crystal & system & theory & remark & core-level Ti 2p3/2 binding-energy shift (relative to the substrate's own line) [eV] \\
\hline
clean (001)-oriented C54 TiSi2 surface & surface Ti atom (bonded to 7 Si, and to Cl of the adsorbate; 0.1 Å above the adsorbate-free surface's top heavy atom) beside reacted AlCl3 (inserted into a surface bond), adsorbed at a surface density of 0.64 × 10¹⁴ per cm² & RPBE ΔSCF on r2SCAN+rVV10 geometries & its lab check passed, but had no case like this; the thin slab distorts; the surface is metastable, as it has a lower form; other products may be lower & 0.61 \\
TiN(100) (clean surface) & surface Ti atom (bonded to 5 N, and to Cl of the adsorbate; 0.1 Å below the adsorbate-free surface's top heavy atom; one of 4 alike) beside intact adsorbed HfCl4, adsorbed at a surface density of 0.86 × 10¹⁴ per cm² & PBEsol ΔSCF on r2SCAN+rVV10 geometries & its lab check passed, but had no case like this & 0.03 \\